Computed values

hexagonal YNi4B (P6/mmm, #191), at the r2SCAN equilibrium geometry by HSE06 + Boltzmann transport with a constant relaxation time (remark: the same calculation in r2SCAN missed its lab check on Hall coefficients for a constant mean free path; a component's sign depends on the scattering that is assumed; so anisotropic that a polycrystal's value can lie far from the mean) → low-field Hall coefficient R_0 for H ∥ a at T = 295 K 2.87 ×10⁻¹⁰ m³/C, low-field ordinary Hall coefficient R_H at 295 K for B ∥ c 3.85 ×10⁻¹⁰ m³/C, direction-averaged ordinary low-field Hall coefficient R_H at 295 K (negative for electrons) 3.20 ×10⁻¹⁰ m³/C
hexagonal CaGa2 (P6_3/mmc, #194), at the r2SCAN equilibrium geometry by HSE06 + Boltzmann transport with a constant mean free path (remark: the same calculation in r2SCAN missed its lab check; the mean Hall coefficient's sign depends on the scattering that is assumed) → low-field Hall coefficient R_0 for H ∥ a at T = 295 K 0.684 ×10⁻¹⁰ m³/C, low-field ordinary Hall coefficient R_H at 295 K for B ∥ c -17.1 ×10⁻¹⁰ m³/C, direction-averaged ordinary low-field Hall coefficient R_H at 295 K (negative for electrons) -5.24 ×10⁻¹⁰ m³/C
delta-Ni3Sb, crystal structure from r2SCAN, cell edges a, c, b in order of increasing length by r2SCAN with spin–orbit coupling + Boltzmann transport with a constant relaxation time (remark: the same calculation in r2SCAN missed its lab check on Hall coefficients for a constant mean free path) → low-field Hall coefficient R_0 for H ∥ a at T = 295 K 1.55 ×10⁻¹⁰ m³/C, ordinary low-field Hall coefficient R_H for B ∥ b at 295 K (negative for electrons) -0.385 ×10⁻¹⁰ m³/C, low-field ordinary Hall coefficient R_H at 295 K for B ∥ c 0.171 ×10⁻¹⁰ m³/C, direction-averaged ordinary low-field Hall coefficient R_H at 295 K (negative for electrons) 0.445 ×10⁻¹⁰ m³/C
tetragonal CsRh2As2 (I4/mmm, #139), at the r2SCAN equilibrium geometry by r2SCAN with spin–orbit coupling + Boltzmann transport with a constant relaxation time (remark: the same calculation in r2SCAN missed its lab check on Hall coefficients for a constant mean free path; so anisotropic that a polycrystal's value can lie far from the mean) → low-field Hall coefficient R_0 for H ∥ a at T = 295 K -3.26 ×10⁻¹⁰ m³/C, low-field ordinary Hall coefficient R_H at 295 K for B ∥ c -6.34 ×10⁻¹⁰ m³/C, direction-averaged ordinary low-field Hall coefficient R_H at 295 K (negative for electrons) -4.29 ×10⁻¹⁰ m³/C
fluorite-type PtGa2 by r2SCAN + Boltzmann transport with electron-phonon scattering (remark: this method missed its lab check on Hall coefficients for a constant mean free path) → ordinary R_H (295 K, B → 0) 1.56 ×10⁻¹⁰ m³/C, lattice-scattering-limited Hall mobility at 295 K 15 cm²/Vs
hexagonal HfNiAl (P-62m, #189), at the r2SCAN equilibrium geometry by r2SCAN + Boltzmann transport with a constant mean free path (remark: this method missed its lab check; so anisotropic that a polycrystal's value can lie far from the mean) → low-field Hall coefficient R_0 for H ∥ a at T = 295 K 2.38 ×10⁻¹⁰ m³/C, low-field ordinary Hall coefficient R_H at 295 K for B ∥ c 101 ×10⁻¹⁰ m³/C, direction-averaged ordinary low-field Hall coefficient R_H at 295 K (negative for electrons) 35.4 ×10⁻¹⁰ m³/C
L10 PtCd, at the r2SCAN equilibrium geometry by PBEsol + Boltzmann transport with a constant mean free path (remark: the same calculation in r2SCAN missed its lab check; the mean Hall coefficient's sign depends on the scattering that is assumed) → low-field Hall coefficient R_0 for H ∥ a at T = 295 K -0.401 ×10⁻¹⁰ m³/C, low-field ordinary Hall coefficient R_H at 295 K for B ∥ c 4.03 ×10⁻¹⁰ m³/C, direction-averaged ordinary low-field Hall coefficient R_H at 295 K (negative for electrons) 1.07 ×10⁻¹⁰ m³/C
hexagonal Zr5AgSb3 (P6_3/mcm, #193), at the r2SCAN equilibrium geometry by r2SCAN with spin–orbit coupling + Boltzmann transport with a constant mean free path (remark: the same calculation in r2SCAN missed its lab check; so anisotropic that a polycrystal's value can lie far from the mean) → low-field Hall coefficient R_0 for H ∥ a at T = 295 K -2.29 ×10⁻¹⁰ m³/C, low-field ordinary Hall coefficient R_H at 295 K for B ∥ c -28.3 ×10⁻¹⁰ m³/C, direction-averaged ordinary low-field Hall coefficient R_H at 295 K (negative for electrons) -11.0 ×10⁻¹⁰ m³/C
cubic LiPd2Sn (Fm-3m, #225), at the r2SCAN equilibrium geometry by r2SCAN with spin–orbit coupling + Boltzmann transport with a constant mean free path (remark: the same calculation in r2SCAN missed its lab check; the lattice has imaginary phonons at 295 K in one or more functionals) → ordinary R_H (295 K, B → 0) 0.055 ×10⁻¹⁰ m³/C
KHgAs (P63/mmc), r2SCAN structure by r2SCAN + Boltzmann transport with a constant mean free path (remark: this method missed its lab check; without dispersion, so weakly bound layers or chains may lie too far apart; its Fermi surface is small, so slight doping could change this greatly; it has a gap, or nearly one, in some functional, so may be no metal; the mean Hall coefficient's sign depends on the scattering that is assumed; may not be converged; the bands' parts of the mean Hall coefficient nearly cancel, so unequal scattering could change even its sign; so anisotropic that a polycrystal's value can lie far from the mean) → low-field Hall coefficient R_0 for H ∥ a at T = 295 K 511 ×10⁻¹⁰ m³/C, low-field ordinary Hall coefficient R_H at 295 K for B ∥ c -513 ×10⁻¹⁰ m³/C, direction-averaged ordinary low-field Hall coefficient R_H at 295 K (negative for electrons) 170 ×10⁻¹⁰ m³/C
rhombohedral CaMo6S8 (R-3, #148), at the r2SCAN equilibrium geometry by HSE06 + Boltzmann transport with a constant relaxation time (remark: the same calculation in r2SCAN missed its lab check on Hall coefficients for a constant mean free path) → low-field Hall coefficient R_0 for H ∥ a at T = 295 K 14.7 ×10⁻¹⁰ m³/C, low-field ordinary Hall coefficient R_H at 295 K for B ∥ c 19.7 ×10⁻¹⁰ m³/C, direction-averaged ordinary low-field Hall coefficient R_H at 295 K (negative for electrons) 16.3 ×10⁻¹⁰ m³/C
hexagonal CaZn5 (P6/mmm, #191), at the r2SCAN equilibrium geometry by r2SCAN + Boltzmann transport with a constant relaxation time (remark: this method missed its lab check on Hall coefficients for a constant mean free path) → low-field Hall coefficient R_0 for H ∥ a at T = 295 K 0.729 ×10⁻¹⁰ m³/C, low-field ordinary Hall coefficient R_H at 295 K for B ∥ c 1.21 ×10⁻¹⁰ m³/C, direction-averaged ordinary low-field Hall coefficient R_H at 295 K (negative for electrons) 0.889 ×10⁻¹⁰ m³/C
tetragonal Ti2Cu (I4/mmm, #139), at the r2SCAN equilibrium geometry by HSE06 + Boltzmann transport with a constant mean free path (remark: the same calculation in r2SCAN missed its lab check) → low-field Hall coefficient R_0 for H ∥ a at T = 295 K 6.14 ×10⁻¹⁰ m³/C, low-field ordinary Hall coefficient R_H at 295 K for B ∥ c 1.63 ×10⁻¹⁰ m³/C, direction-averaged ordinary low-field Hall coefficient R_H at 295 K (negative for electrons) 4.64 ×10⁻¹⁰ m³/C
Li2AuSn2 (I41/amd), r2SCAN structure by LAK + Boltzmann transport with a constant mean free path (remark: the same calculation in r2SCAN missed its lab check) → low-field Hall coefficient R_0 for H ∥ a at T = 295 K 7.48 ×10⁻¹⁰ m³/C, low-field ordinary Hall coefficient R_H at 295 K for B ∥ c 3.37 ×10⁻¹⁰ m³/C, direction-averaged ordinary low-field Hall coefficient R_H at 295 K (negative for electrons) 6.11 ×10⁻¹⁰ m³/C
hexagonal LaGaBi2 (P6/mmm, #191), at the r2SCAN equilibrium geometry by r2SCAN with spin–orbit coupling + Boltzmann transport with a constant relaxation time (remark: the same calculation in r2SCAN missed its lab check on Hall coefficients for a constant mean free path; without dispersion, so weakly bound layers or chains may lie too far apart; a component's sign depends on the scattering that is assumed; so anisotropic that a polycrystal's value can lie far from the mean) → low-field Hall coefficient R_0 for H ∥ a at T = 295 K -29.4 ×10⁻¹⁰ m³/C, low-field ordinary Hall coefficient R_H at 295 K for B ∥ c -5.98 ×10⁻¹⁰ m³/C, direction-averaged ordinary low-field Hall coefficient R_H at 295 K (negative for electrons) -21.6 ×10⁻¹⁰ m³/C
alpha-lanthanum carbide, at the r2SCAN equilibrium geometry by HSE06 + Boltzmann transport with a constant relaxation time (remark: the same calculation in r2SCAN missed its lab check on Hall coefficients for a constant mean free path) → low-field Hall coefficient R_0 for H ∥ a at T = 295 K -3.10 ×10⁻¹⁰ m³/C, low-field ordinary Hall coefficient R_H at 295 K for B ∥ c -2.32 ×10⁻¹⁰ m³/C, direction-averaged ordinary low-field Hall coefficient R_H at 295 K (negative for electrons) -2.84 ×10⁻¹⁰ m³/C